Calculations on Al(C₂H₅)Cl₂* → Al(C₂H₅)Cl* + Cl* on Al/Sc-terminated Al₃Sc(111) with rev-vdW-DF2 yield an Al–Cl distance in the transition state, breaking bond of 3.32 Å, a magnitude of the TS imaginary frequency with the slab atoms held fixed of 41 cm^-1, a net QTAIM charge on the adsorbate in the transition state of -1.24 e and a change in forward activation energy on including zero-point energy of -0.01 eV.
With rev-vdW-DF2, we obtain for surface decomposition of Al(CH₃)₂Cl* to Al(CH₃)₂* + Cl* on the Al termination of RuAl(100) an Al–Cl distance in the transition state, breaking bond of 3.73 Å, a magnitude of the TS imaginary frequency with the slab atoms held fixed of 16 cm^-1, a net QTAIM charge on the adsorbate in the transition state of -0.44 e and a change in forward activation energy on including zero-point energy of -0.02 eV.
With rev-vdW-DF2, we obtain for surface decomposition of AlH₃Cl* to AlH₃* + Cl* on the Al termination of Al₃Ta(110) an Al–Cl distance in the transition state, breaking bond of 2.50 Å, a magnitude of the TS imaginary frequency with the slab atoms held fixed of 191 cm^-1, a net QTAIM charge on the adsorbate in the transition state of -1.42 e and a change in forward activation energy on including zero-point energy of -0.02 eV.
Calculations on Al–Cl bond cleavage in adsorbed Al(CH₃CH(CH₂)CH₃)Cl to give adsorbed Al(CH₃CH(CH₂)CH₃) and Cl on Al/Co-terminated CoAl(110) with rev-vdW-DF2 yield an Al–Cl distance in the transition state, breaking bond of 2.59 Å, a magnitude of the TS imaginary frequency with the slab atoms held fixed of 55 cm^-1, a net QTAIM charge on the adsorbate in the transition state of 0.31 e and a change in forward activation energy on including zero-point energy of 0.01 eV.
Calculations on surface decomposition of Al(CH₃)ClF* to Al(CH₃)F* + Cl* on the Al termination of Al₃Ti(110) with rev-vdW-DF2 yield an Al–Cl distance in the transition state, breaking bond of 3.14 Å, a magnitude of the TS imaginary frequency with the slab atoms held fixed of 68 cm^-1, a net QTAIM charge on the adsorbate in the transition state of -1.28 e and a change in forward activation energy on including zero-point energy of -0.01 eV.
Calculations on Al(CH₃)Cl₂* → Al(CH₃)Cl* + Cl* on Rh(111) with rev-vdW-DF2 yield an Al–Cl distance in the transition state, breaking bond of 2.49 Å, a magnitude of the TS imaginary frequency with the slab atoms held fixed of 64 cm^-1, a net QTAIM charge on the adsorbate in the transition state of 0.27 e and a change in forward activation energy on including zero-point energy of -0.01 eV.
Calculations on the reaction Al(N(CH3)2)Cl2* → Al(N(CH3)2)Cl* + Cl* on Al-terminated θ-CuAl2(001) with rev-vdW-DF2 yield an Al–Cl distance in the transition state, breaking bond of 3.11 Å, a magnitude of the TS imaginary frequency with the slab atoms held fixed of 69 cm^-1, a net QTAIM charge on the adsorbate in the transition state of -1.45 e and a change in forward activation energy on including zero-point energy of -0.02 eV.
Calculations on the elementary step AlCl₄* → AlCl₃* + Cl* on the Al-terminated (110) surface of γ-TiAl with rev-vdW-DF2 yield an Al–Cl distance in the transition state, breaking bond of 2.80 Å, a magnitude of the TS imaginary frequency with the slab atoms held fixed of 57 cm^-1, a net QTAIM charge on the adsorbate in the transition state of -2.12 e and a change in forward activation energy on including zero-point energy of 0.00 eV.
Calculations on Al(CH₃)Cl₂* → Al(CH₃)Cl* + Cl* on Co(0001) with rev-vdW-DF2 (remark: an earlier saddle may be higher; a reactant or product has no intact minimum; further bonds break past the saddle) yield an Al–Cl distance in the transition state, breaking bond of 3.07 Å, a magnitude of the TS imaginary frequency with the slab atoms held fixed of 28 cm^-1 and a net QTAIM charge on the adsorbate in the transition state of 0.00 e.
Calculations on the reaction Al(Me-amd)Cl2* → Al(Me-amd)Cl* + Cl* on Al/Rh-terminated RhAl(110) (Me-amd: N,N'-dimethylacetamidinate) with rev-vdW-DF2 yield an Al–Cl distance in the transition state, breaking bond of 2.97 Å, a magnitude of the TS imaginary frequency with the slab atoms held fixed of 42 cm^-1, a net QTAIM charge on the adsorbate in the transition state of -0.27 e and a change in forward activation energy on including zero-point energy of -0.02 eV.
Calculations on the reaction Al(dmap)Cl2* → Al(dmap)Cl* + Cl* on Al/Ni-terminated NiAl(110) (dmap: 1-dimethylamino-2-propoxide) with rev-vdW-DF2 (remark: the saddle has no imaginary mode on a rigid slab) yield an Al–Cl distance in the transition state, breaking bond of 3.90 Å, a net QTAIM charge on the adsorbate in the transition state of -0.42 e and a change in forward activation energy on including zero-point energy of -0.01 eV.